Crystal; Space group; Method; Result
KMn₄NCl₆; Pma2; r2SCAN+U; magnetization M 0.00 μB/atom
BaCo₂O₄; C2; r2SCAN+U; density 4.79 g cm⁻³